Calculated properties

According to vdW-DF-cx, CsGaTe2 (space group C2/c) has a formation energy of -0.7 eV per atom. At the r2SCAN meta-GGA level, TaMoCN (space group Cm) shows a formation energy of -0.7 eV per atom. According to HSE06+D3, triclinic SnTe₂S₈O₁₈F₆ (space group P1̄) has a formation energy of -1.3 eV per atom. At the r2SCAN meta-GGA level, Co2Sn3Te3 (space group R-3) shows a formation energy of -0.2 eV per atom. According to r2SCAN meta-GGA, alumotantite (AlTaO₄) has a formation energy of -3.2 eV per atom. According to r2SCAN meta-GGA, RbSnF3 (space group Pnma) has a formation energy of -2.7 eV per atom. According to r2SCAN meta-GGA, trigonal CsHg₂AlTe₄ (space group P3₁21) has a formation energy of -0.6 eV per atom. According to r2SCAN meta-GGA, hexagonal Ho₃Zr₂Al₄ (space group P6₃/mcm) has a formation energy of -0.4 eV per atom. According to r2SCAN+rVV10, cubic Sr₁₅LaBi₁₂Br₄ (space group Im3̄m) has a formation energy of -1.3 eV per atom. According to r2SCAN meta-GGA, trigonal Ra₂ZrSi₂O₈ (space group P3̄) has a formation energy of -3.3 eV per atom. At the r2SCAN meta-GGA level, Fe2CoNi3 (space group Cmmm) shows a formation energy of -0.1 eV per atom. According to r2SCAN meta-GGA, tetragonal Sr₅Pd₄S (space group P4̄m2) has a formation energy of -0.9 eV per atom.